[LAK on r²SCAN geometries] amorphous InGaZnO4, O atom (bonded to 2 Ga and 1 Zn; 3.91 Å from the defect) at an O vacancy (charge +2; the missing O was bonded to 2 Ga and 1 Zn; nearest metals Zn at 1.9 Å, Ga at 2.1 Å, Ga at 2.7 Å, In at 3.6 Å and Ga at 3.8 Å) (remark: such values missed their lab check; a learned potential made the glass; includes a lasting rearrangement of the glass): ¹⁷O quadrupolar coupling constant C_Q = 4.24 MHz
[r2SCAN] amorphous In-Zn mixed oxide with a molar In-to-Zn ratio of 1:2, O atom (bonded to 2 In and 2 Zn; 2.65 Å from the defect) at interstitial H (charge -1; as H on metal; nearest metals Zn at 1.5 Å, In at 2.2 Å, Zn at 2.5 Å, In at 2.6 Å and Zn at 2.8 Å) (remark: such values missed their lab check; a learned potential made the glass; usually not the lowest form at this charge; includes a lasting rearrangement of the glass): ¹⁷O quadrupolar coupling constant C_Q = -3.75 MHz, EFG tensor asymmetry = 0.62